[r2SCAN+rVV10] Zn-doped Ta(110) with 0.25 ML Zn substituted in the surface layer (remark: the added element's arrangement is assumed): d-band centre of top-layer Ta with respect to E_F = 1.06 eV, d-band centre of top-layer Zn with respect to E_F = -6.97 eV